Calculated properties

Within HSE, Mn5Si3 (P63/mcm) is found to have a density of states within about 0.4 eV of the Fermi level of 0.305 states/eV per atom.
PuPt2 (Fd-3m) was studied in GGA-PBEsol, where its density of states within about 0.4 eV of the Fermi level equals 2.228 states/eV per atom, its spin polarisation near the Fermi level equals 79.44 % and its largest spin moment on one atom equals 4.966 μB.
Within r2SCAN+rVV10, TaPtSe2Te2 (P-3m1, no. 164) is found to have a density of states within about 0.4 eV of the Fermi level of 0.352 states/eV per atom.
An Ag-for-Pt substitution in delafossite PtCoO2 (sublattice concentration 1/7) was studied in r2SCAN-L (remark: doubtful: the average over energy may be far from the value at the Fermi level itself, and can even change the other way), where its density of states within about 0.4 eV of the Fermi level equals 0.184 states/eV per atom.
Within r²SCAN, Rh3Bi2Se2 (C2/m, no. 12) is found to have a density of states within about 0.4 eV of the Fermi level of 0.471 states/eV per atom.
A neutral Se antisite on the Ge site in Cu2MnGeSe4 (I-42m, no. 121) (32-atom supercell) was studied in GGA-PBEsol, where its density of states within about 0.4 eV of the Fermi level equals 0.304 states/eV per atom, its spin polarisation near the Fermi level equals 11.19 %, its net spin moment of the cell equals 17.73 μB and its largest spin moment on one atom equals 3.960 μB.
Within HSEsol, a P-for-As substitution in Cu9SbAs2S12 (I-42m, no. 121) (sublattice concentration 1/4) is found to have a density of states within about 0.4 eV of the Fermi level of 0.004 states/eV per atom.
A neutral Sc-on-Fe antisite in ScMnFe4 (F-43m) (24-atom cell) was studied in HSEsol, where its density of states within about 0.4 eV of the Fermi level equals 0.600 states/eV per atom, its spin polarisation near the Fermi level equals -57.11 %, its net spin moment of the cell equals 51 μB and its largest spin moment on one atom equals 4.030 μB.
U2Co2In (P4/mbm, no. 127) was studied in SG4, where its density of states within about 0.4 eV of the Fermi level equals 2.012 states/eV per atom.
Within BEEF-vdW, a Si-for-O substitution (6-fold site) in tetragonal SRO (I4/mcm, no. 140) (sublattice concentration 1/24) is found to have a density of states within about 0.4 eV of the Fermi level of 0.412 states/eV per atom, a spin polarisation near the Fermi level of -37.39 %, a net spin moment of the cell of 14 μB and a largest spin moment on one atom of 1.455 μB.
A neutral Fe vacancy in HfFe2B2 (I4/mmm) (40-atom cell) was studied in vdW-DF2, where its density of states within about 0.4 eV of the Fermi level equals 0.624 states/eV per atom, its spin polarisation near the Fermi level equals -9.92 %, its net spin moment of the cell equals 3.247 μB and its largest spin moment on one atom equals 1.606 μB.
A neutral Hf-site vacancy (14-fold site) in Hf6IrSb2 (P31m, no. 157) (27-atom supercell) was studied in optB88-vdW, where its density of states within about 0.4 eV of the Fermi level equals 0.701 states/eV per atom.
Within HSEsol, HfNb5Mn4Ru2 (Imm2) (middle pair) is found to have a density of states within about 0.4 eV of the Fermi level of 0.274 states/eV per atom.
Within OFR2, PtCuAl (P-3m1, no. 164) is found to have a density of states within about 0.4 eV of the Fermi level of 0.337 states/eV per atom.
CaZn2 (P63/mmc, no. 194) was studied in HSE, where its density of states within about 0.4 eV of the Fermi level equals 0.385 states/eV per atom.
Within HSE12s, a neutral Al interstitial in YSc2AlC (P4/mmm) (30-atom cell) is found to have a density of states within about 0.4 eV of the Fermi level of 0.265 states/eV per atom.